Computed values

Calculations on WCl6* → WCl5* + Cl* on Si-terminated tetragonal WSi2(112) with 6.4 Cl/nm² preadsorbed (1.24 nm² of surface per periodic cell) with RPBE//rev-vdW-DF2 (remark: the layer has a lower arrangement that the search missed; the barrier may be too high, as the path starts above the reactants' lowest state; the surface itself rearranges; the layer rearranges into a higher form than its reference, and a lower one may exist; may include a further rebuilding of the surface; any barrier to entering the layer is left out) yield an energy of the transition state relative to the gas-phase reactant of 1.39 eV. With optB88-vdW//rev-vdW-DF2, we obtain for SiClCH3(a) → CH3(a) + SiCl(a) at the Si-terminated Mo5Si3(110) surface (remark: not checked against measurements) a reaction energy (each species adsorbed separately) of 0.37 eV. Calculations on the Zr–Ca complex (Zr_Al–Ca_Al) in alpha-Al2O3 (charge +1, spin 1/2, about C1 symmetry, nucleus: Zr with 6 O at 2.01 to 2.09 Å, part of the defect, 5.37 Å from the atom with the most spin) with r2SCAN on HSE06 geometries (remark: the isotropic part is numerically unsure by about 3 MHz; the isotropic part lacks core polarization; in a test radical the isotropic part was over 25% off the all-electron value) yield an isotropic ⁹¹Zr hyperfine coupling a of 0.19 MHz. With r2SCAN meta-GGA, we obtain for one W interstitial in hydrogenated amorphous silicon carbide, a-SiC:H, at 42% H (charge +3 e, most stable site in each amorphous cell, cell-averaged) (remark: the glass is a bond-switching model; charge or spin leaves the guest in some cells) a net spin moment of 1 μB. With rev-vdW-DF2, we obtain for conversion of Ir(acac)* and O* into Ir(CH3C(O)CHC(CH2)O)* and OH* on an Ir(100) slab (acac: acetylacetonate) (remark: this method missed its lab check) an activation barrier from the separately adsorbed reactants of 0.95 eV. With HISS, we obtain for W_In point defect close to the interface of amorphous HfO2 on amorphous In3GaZn2O8 (0.7 Å into the amorphous In3GaZn2O8 from interface 2, at a site bonded to 6 O, Fermi level at the VBM of amorphous In3GaZn2O8, against bcc W and tetragonal In) (remark: one site in one model; not converged with the cell's size; a hybrid's energy for a metal is a doubtful reference; not checked against measurements) a formation energy (charge +2) of -6.28 eV. With r2SCAN meta-GGA, we obtain for F segregant at the Ti-terminated Cu(111)/TiN(111) coincidence interface (most compressed Cu site substituted (one solute per 0.66 nm²), 4:3 commensurate cells, misorientation 30°, TiN strains -2.4% and -2.4%) (remark: not checked against measurements; an idealized interface, with no sites tried inside the TiN) a segregation energy from a substitutional site in bulk Cu (negative if bound) of 0.00 eV. With r2SCAN+rVV10, we obtain for the band of the C-H stretch of CH3 bonded to N (the highest in wavenumber of 3 such; 3 modes per cell) at the reacting site after the step Hf(NMe2)4 → Hf(NMe2)3* + NMe2* on p(2×2) buckled-dimer reconstruction of clean Ge(100) (cell covering 1.3 square nanometres) (remark: the product may have lower forms) a mean length of the stretching bonds of 1.100 Å and a Cartesian force constant between the bond's two atoms (along the bond) of 27.7 eV/Å². With DFT-LDA, we obtain for rock-salt ZnO with 4.17% Y substitution and 2.08% compensating cation vacancies (both per cation site) (zero stress, one Zn45Y2O48 special quasirandom structure (SQS)) (remark: not checked against measurements) a lattice constant a of 4.238 Å. With harmonic transition-state theory on optB88-vdW//rev-vdW-DF2, we obtain for the reaction Al(N(CH3)2)* → Al* + N(CH3)2* on Al/Cu-terminated θ-CuAl2(101) (remark: the same calculation in rev-vdW-DF2 missed its lab check on barriers) a log10 of the forward rate constant in s⁻¹ (200 °C) of 8.2, a log10 of the forward rate constant in s⁻¹ (300 °C) of 9.1, a log10 of the forward rate constant in s⁻¹ (400 °C) of 9.7 and a log10 of the backward rate constant in s⁻¹ (300 °C, per site at unit coverages) of 8.7. With r2SCAN+rVV10//rev-vdW-DF2, we obtain for the reaction 3/2 ScCp2Cl(g) → Sc(s) + 1/2 ScCl3(g) + 15/2 C2H2(g) (remark: this method missed its lab check, putting depositions too far uphill) an electronic reaction energy of 21.31 eV, a reaction free energy with each gas at 1 bar (200 °C) of 15.27 eV, a reaction free energy with each gas at 1 bar (300 °C) of 14.16 eV and a reaction free energy with each gas at 1 bar (400 °C) of 13.04 eV. Calculations on interstitial K (K_i) in rhombohedral Bi2Te3 (chemical potentials referenced to the elemental phases) with r2SCAN+rVV10 with HSE06 band edges (remark: a lower state may be missing; not converged with the cell's size; not checked against measurements) yield a formation energy with Fermi level in mid gap of -0.85 eV and a most stable charge with Fermi level in mid gap of 1 e.